First-principles data

anatase (O2Ti), interstitial phosphorus
functional: DD-RSH-CAM
remark: a lower state may be missing; an unsure finite-size correction; this method missed its lab check on levels
photoluminescence linewidth at room temperature for recombination of a valence-band hole with the defect in charge state +4: 0.80 eV